HfZr4TiN6 (Cm), Se substituting for N (site 4 of 6), 16.7% Se
functional: optB88-vdW
density of states N(E) averaged over approximately EF ± 0.4 eV: 0.400 states/eV per atom

Pd2Si (P-62m)
functional: GGA-PBEsol
density of states N(E) averaged over approximately EF ± 0.4 eV: 0.205 states/eV per atom

HfTi2CN2 (P3m1), W_Hf defect, on 1 of 4 sublattice sites
functional: GGA-PBE
density of states N(E) averaged over approximately EF ± 0.4 eV: 0.380 states/eV per atom

SnGe7 (R3m)
functional: GFN1-xTB (tight binding)
density of states N(E) averaged over approximately EF ± 0.4 eV: 0.088 states/eV per atom

Si2GeC (P-4m2)
functional: DFT-LDA
density of states N(E) averaged over approximately EF ± 0.4 eV: 0.164 states/eV per atom

Sc3NTe3 (P-62m), C_N defect, on 1 of 4 sublattice sites
functional: GGA-PBE
density of states N(E) averaged over approximately EF ± 0.4 eV: 0.208 states/eV per atom

Pd3Pt2Ti3Si8 (Pm)
functional: GGA-PBEsol
density of states N(E) averaged over approximately EF ± 0.4 eV: 0.469 states/eV per atom

AlNi (R-3m), H_i[0] defect, 32-atom supercell under +1.6% (0001) biaxial strain ({111} of the parent cubic lattice)
functional: DFT-LDA
density of states N(E) averaged over approximately EF ± 0.4 eV: 0.457 states/eV per atom